Compound  Space group  System  Method  Remark  Result
alpha-Ge  -  Al at a substitutional site (AlGe), defects of charge -1 at 1×10²⁰ cm⁻³, 300 K, single-mode relaxation time approximation, no scattering by free electrons or holes  r²SCAN + T-matrix and Boltzmann transport  this method missed its lab check on dopants that give free carriers  ν at 50% cumulative κ$_{L}$ 1.4 THz; mean free path below which phonons carry 50% of the heat 440 nm
amorphous InGaZnO4  -  Ga atom (bonded to 5 O; 3.81 Å from the defect) at interstitial H (charge +1; as a hydroxyl; nearest metals Zn at 2.5 Å, Zn at 2.5 Å, In at 2.6 Å, In at 2.8 Å and In at 3.1 Å)  DFT-r2SCAN  not checked against measurements; a learned potential made the glass; includes a lasting rearrangement of the glass; without the cell's charged background, about 0.2 eV higher per unit of positive charge; with the core hole its sign may differ  initial-state Ga 1s core-level binding energy shift relative to the Ga average in the defect-free film 0.29 eV; initial-state contribution to the Ga 1s binding energy shift, referenced to the same atom with no defect present 0.19 eV
gaseous InF2  -  name: indium difluoride  B2GP-PLYP-D3(BJ)//ωB97X-D3(BJ)  not checked against measurements  vertical IE 10.13 eV; first adiabatic ionization energy 9.05 eV; EA_vert 2.78 eV; adiabatic electron affinity (EA_a) 3.21 eV; vertical detachment energy (VDE) of the anion 3.56 eV
SiC  P63mc  As on C's site at the single Shockley stacking fault (3,1) on (0001), 4H polytype, Zhdanov numbers counted towards the Si face, charge +1  PBEsol on rescaled r²SCAN geometries (VASP)  not checked against measurements; uncertain by about 0.005 eV from the potential step across the fault  energy change on moving the guest from a bulk cubic site on its lower-energy side of the polar fault to the site nearest the fault plane (negative if bound) 0.108 eV; energy change on moving the guest from a bulk cubic site on its lower-energy side of the polar fault to the lowest-energy site near the fault (negative if bound) 0.012 eV
Hg3Tl  Pm-3m  -  r²SCAN + Boltzmann transport with electron-phonon scattering  this method missed its lab check; the phonons aren't converged  phonon-limited electrical resistivity at 295 K 32.4 μΩ·cm; phonon-limited electron mean free path at 295 K, calculated as ρλ divided by the phonon-limited resistivity 4.41 nm
the gas-phase reaction GeMe3(OtBu) → GeMe3(OH) + Me2C=CH2  -  -  ωB97M-V//PBE0-D3(BJ)  not checked against measurements  one-step enthalpy of the transition state relative to the reactants at 298 K 247.0 kJ mol⁻¹; one-step Gibbs energy of the transition state relative to the reactants at 298 K and 1 bar 242 kJ mol⁻¹; one-step Gibbs energy of the transition state relative to the reactants at 500 K and 1 bar 240 kJ mol⁻¹; one-step Gibbs energy of the transition state relative to the reactants at 700 K and 1 bar 238 kJ mol⁻¹
an isolated pair of neutral Ar and Te atoms  -  lowest electronic state found, head-on collision, by centre-of-mass energy  scalar-relativistic Hartree-Fock  not checked against measurements  apsis of the collision at 1000 eV 0.600 angstrom; apsis of the collision at 3000 eV 0.4036 angstrom
step in which surface-bound Al(CH$_{3}$CH(CH$_{2}$)CH$_{3}$)2 and IrCl(CO)$_{3}$ react to leave Al(CH$_{3}$CH(CH$_{2}$)CH$_{3}$)2Cl and Ir(CO)$_{3}$ bound to the (110) face of IrAl terminated by aluminum and iridium  -  -  RPBE//rev-vdW-DF2  only an estimate, as no saddle converged; the top lies below the separated reactants or products  E$_{act}$ vs. separately adsorbed reactants -0.26 eV